At the r2SCAN level, rhombohedral Bi2FeRuO6 (space group R3, No. 146) shows a D(E) averaged from about 0.4 eV below to about 0.4 eV above EF of 0.502 states/eV per atom, a spin polarisation in the vicinity of the Fermi level of -9.45 % and a largest atomic spin magnetic moment of 3.933 Bohr magnetons.
At the revTPSS level, tetragonal CsOs2O6 (space group I41/amd, No. 141) (remark: doubtful: the average over energy may be far from the value at the Fermi level itself, and can even change the other way) shows a D(E) averaged from about 0.4 eV below to about 0.4 eV above EF of 0.607 states/eV per atom.
According to r2SCAN, Cr at the Fe position (Cr_Fe) in rhombohedral FePd4 (space group R-3m, No. 166) (14.3% Cr) has a D(E) averaged from about 0.4 eV below to about 0.4 eV above EF of 0.958 states/eV per atom, a spin polarisation in the vicinity of the Fermi level of -29.44 %, a total spin magnetic moment of the cell of 30.32 Bohr magnetons and a largest atomic spin magnetic moment of 3.309 Bohr magnetons.
At the r2SCAN level, a neutral Os antisite on the Mo site (Os_Mo) in Cr3Si-type Mo3Os (32-atom cell) shows a D(E) averaged from about 0.4 eV below to about 0.4 eV above EF of 0.914 states/eV per atom.
According to PW91, a neutral missing C atom (V_C) in rock-salt TiC (32-atom cell) has a D(E) averaged from about 0.4 eV below to about 0.4 eV above EF of 0.233 states/eV per atom.
At the PBEsol level, neutral C at an interstitial site (C_i) in orthorhombic TiAl2 (space group Cmmm, No. 65) (36-atom cell) shows a D(E) averaged from about 0.4 eV below to about 0.4 eV above EF of 0.473 states/eV per atom.
At the r2SCAN level, γ-TiAl (space group P4/mmm) shows a D(E) averaged from about 0.4 eV below to about 0.4 eV above EF of 0.791 states/eV per atom.
According to r2SCAN, cubic Mg2AgZn (space group Fm-3m, No. 225) has a D(E) averaged from about 0.4 eV below to about 0.4 eV above EF of 0.249 states/eV per atom.
At the r2SCAN+D3(BJ) level, As substituting for S (site 5 of 6) in NbSnS3Se (space group Cm) (1 in 18) shows a D(E) averaged from about 0.4 eV below to about 0.4 eV above EF of 0.267 states/eV per atom.
According to r2SCAN+rVV10, trigonal TaSi2C3 (space group P3m1, No. 156) has a D(E) averaged from about 0.4 eV below to about 0.4 eV above EF of 0.189 states/eV per atom.
At the PBEsol level, tetragonal PtAu (space group P4/mmm, No. 123) (remark: doubtful) shows a D(E) averaged from about 0.4 eV below to about 0.4 eV above EF of 0.877 states/eV per atom.
At the PBE level, rhombohedral TaRu (space group R-3m, No. 166) shows a D(E) averaged from about 0.4 eV below to about 0.4 eV above EF of 1.096 states/eV per atom.